compound; space group; system; functional; result
Ge2In2STe4; Cm, #8; -; PBE; energy of formation -0.14 eV/atom
As2P5Cl3; Cm, #8; -; PBE+D3(BJ); energy of formation -0.10 eV/atom
Mo4S5Se3; P3m1; -2% biaxial strain in the (0001) plane; rev-vdW-DF2; "lattice constant a 3.152 Å; lattice constant c 25.40 Å; density 5.934 g/cm³; mean distance to the nearest neighbour 2.431 Å; shortest distance from Mo to its first shell of neighbours 2.398 Å; longest distance from Mo to its first shell of neighbours 2.520 Å"
ZrS2; -; two-dimensional (2D) nanosheet; HSEsol; electron affinity 5.12 eV
tetragonal PbTiO3; P4mm, #99; +2% biaxial strain in the (001) plane, other dimensions held; GW (G0W0 from LDA); calculated band gap 3.25 eV
L10 PdAu; -; -; r²SCAN; "density of states within about 0.4 eV of the Fermi level 0.621 states/eV per atom; energy relative to the R-3m order -22.07 meV/atom"
ordered CdS0.5Se0.5; P3m1, #156; -0.75% uniaxial strain along [0001]; Stillinger-Weber (force field); lowest optical phonon at the zone centre (negative if imaginary) 85.07 cm⁻¹
cubic SrTiO3; Pm-3m; +0.8% uniaxial strain along [111]; rigid-ion Morse (force field); lowest optical phonon at the zone centre (negative if imaginary) 162.7 cm⁻¹